Computed values

r2SCAN meta-GGA run on Sr3YPt8 (R3m, #160) finished: unscreened plasma energy of free electrons = 4.18 eV, plasmonic quality −ε1/ε2 at 633 nm = 0.17, sunlight absorbed by an opaque piece = 40 %, daylight through a 10 nm film = 25 %, width of hyperbolic range = 0.00 eV, mean interband ε2 from 800 to 2500 nm = 27
r2SCAN meta-GGA run on LaCoGaN (P4/nmm, #129) finished: unscreened plasma energy of free electrons = 2.91 eV, least unscreened plasma energy over polarisations = 1.94 eV, lowest plasmon = 13.10 eV, plasmonic quality −ε1/ε2 at 633 nm = 0.04, sunlight absorbed by an opaque piece = 50 %, daylight through a 10 nm film = 37 %
r2SCAN meta-GGA run on LaNi2GaP (P4/nmm, #129) finished: unscreened plasma energy of free electrons = 4.32 eV, least unscreened plasma energy over polarisations = 3.64 eV, lowest plasmon = 14.60 eV, plasmonic quality −ε1/ε2 at 633 nm = 0.02, sunlight absorbed by an opaque piece = 45 %, daylight through a 10 nm film = 35 %
r2SCAN meta-GGA run on Y2RhIrSi2 (Pmc21, #26) finished: unscreened plasma energy of free electrons = 2.68 eV, least unscreened plasma energy over polarisations = 2.26 eV, lowest plasmon = 17.00 eV, sunlight absorbed by an opaque piece = 52 %, daylight through a 10 nm film = 29 %, width of hyperbolic range = 0.00 eV
r2SCAN+rVV10 run on AlSnSe (R-3m, #166) finished: unscreened plasma energy of free electrons = 1.96 eV, least unscreened plasma energy over polarisations = 0.84 eV, lowest plasmon = 1.01 eV, width of clear window above plasmon = 0.00 eV, sunlight absorbed by an opaque piece = 72 %, daylight through a 10 nm film = 60 %
r2SCAN+rVV10 run on Ge5Te6 (C2/m, #12) finished: unscreened plasma energy of free electrons = 3.65 eV, least unscreened plasma energy over polarisations = 3.51 eV, lowest plasmon = 16.70 eV, plasmonic quality −ε1/ε2 at 633 nm = 0.15, sunlight absorbed by an opaque piece = 35 %, daylight through a 10 nm film = 12 %
r2SCAN meta-GGA run on Sr3CaNi (Pm-3m, #221) finished: unscreened plasma energy of free electrons = 3.01 eV, lowest plasmon = 5.25 eV, plasmonic quality −ε1/ε2 at 633 nm = 1.0, sunlight absorbed by an opaque piece = 35 %, daylight through a 10 nm film = 47 %, mean interband ε2 from 800 to 2500 nm = 29
r2SCAN meta-GGA run on Co3Pt (Pmmm, #47) finished: unscreened plasma energy of free electrons = 6.36 eV, least unscreened plasma energy over polarisations = 5.84 eV, plasmonic quality −ε1/ε2 at 633 nm = 0.43, sunlight absorbed by an opaque piece = 29 %, daylight through a 10 nm film = 18 %, width of hyperbolic range = 0.00 eV
r2SCAN meta-GGA run on HfZrPt6 (P63/mmc) finished: unscreened plasma energy of free electrons = 2.13 eV, least unscreened plasma energy over polarisations = 1.96 eV, lowest plasmon = 13.23 eV, sunlight absorbed by an opaque piece = 45 %, daylight through a 10 nm film = 14 %, width of hyperbolic range = 0.00 eV
r2SCAN meta-GGA run on MgZrZn10 (Pmmm, #47) finished: unscreened plasma energy of free electrons = 4.33 eV, least unscreened plasma energy over polarisations = 3.45 eV, lowest plasmon = 13.03 eV, sunlight absorbed by an opaque piece = 39 %, daylight through a 10 nm film = 16 %, width of hyperbolic range = 0.00 eV
r2SCAN meta-GGA run on BaRh6B4 (P6/mmm, #191) finished: unscreened plasma energy of free electrons = 4.37 eV, least unscreened plasma energy over polarisations = 3.49 eV, lowest plasmon = 15.03 eV, plasmonic quality −ε1/ε2 at 633 nm = 0.11, sunlight absorbed by an opaque piece = 47 %, daylight through a 10 nm film = 32 %
r2SCAN meta-GGA run on Mg3Ga4 (Immm, #71) finished: unscreened plasma energy of free electrons = 8.37 eV, least unscreened plasma energy over polarisations = 7.04 eV, lowest plasmon = 13.24 eV, plasmonic quality −ε1/ε2 at 633 nm = 0.95, sunlight absorbed by an opaque piece = 16 %, daylight through a 10 nm film = 10 %
r2SCAN meta-GGA run on Sr2LaNi4Ga2 (C2/m, #12) finished: unscreened plasma energy of free electrons = 3.32 eV, least unscreened plasma energy over polarisations = 2.21 eV, lowest plasmon = 11.59 eV, plasmonic quality −ε1/ε2 at 633 nm = 0.22, sunlight absorbed by an opaque piece = 41 %, daylight through a 10 nm film = 32 %
r2SCAN meta-GGA run on CaAu4ZnGa2 (R-3m) finished: unscreened plasma energy of free electrons = 6.27 eV, least unscreened plasma energy over polarisations = 3.96 eV, lowest plasmon = 11.63 eV, plasmonic quality −ε1/ε2 at 633 nm = 0.64, sunlight absorbed by an opaque piece = 27 %, daylight through a 10 nm film = 25 %
r2SCAN meta-GGA run on SrPd4As3 (P4/mmm) finished: unscreened plasma energy of free electrons = 4.70 eV, least unscreened plasma energy over polarisations = 4.36 eV, lowest plasmon = 14.12 eV, plasmonic quality −ε1/ε2 at 633 nm = 0.04, sunlight absorbed by an opaque piece = 44 %, daylight through a 10 nm film = 36 %
r2SCAN meta-GGA run on Ba2Mg6ZnIn (R-3m, #166) finished: unscreened plasma energy of free electrons = 2.54 eV, least unscreened plasma energy over polarisations = 1.80 eV, lowest plasmon = 9.35 eV, plasmonic quality −ε1/ε2 at 633 nm = 0.38, sunlight absorbed by an opaque piece = 36 %, daylight through a 10 nm film = 23 %